First-principles data

formula, system, theory, result
"HNMe2 adsorbed on W(110), with half a layer of O in threefold hollows (2×1)", "coverage 0.88 per nm², intact", r2SCAN+rVV10, shortest bond from adsorbate N to surface W 2.36 Å; largest change in C-N bond length on adsorption 0.029 Å
"NH3 adsorbed on bare WC(0001), ending in W", "coverage 1.14 per nm², intact", rev-vdW-DF2, shortest bond from adsorbate N to surface W 2.29 Å